In3GaAsSb3 in R3m, +1.6% biaxial strain in the (10-10) plane; BEEF-vdW; strain-induced change in total energy: 3.720 meV atom⁻¹; average in-plane normal stress (+ tensile, − compressive): 1.114 GPa